compound  space group  case  functional  remark  ionization energy [eV]
(001) GaTaO4 surface  C2/m  6.4 Å film  r²SCAN  -  7.20
MgHN  Ama2  (110) surface, 3.5 Å film  GGA-PBEsol  -  4.44
(010) InAl2AsSb2 surface  Imm2  19.4 Å film  TASK  -  5.13
AsP5  -  two-dimensional crystal  TASK  doubtful  5.27
Mg3BN3  P4/mmm  (110) surface, 10.9 Å film  mTASK  -  3.14
Pb4SSeTe2  C2/m  (010) surface, 6.6 Å film  HSE  -  4.63
(010) beta-NaFeO2-type CdGeN2 surface  -  13.7 Å film  r²SCAN  -  5.91
BaIn2Te4  I422  (100) surface, 12.7 Å film  DFT-LDA  -  5.61